## (01-1) Au2BrCl3 surface in No. 2
r²SCAN+rVV10 results
specific surface energy: 0.25 J m-2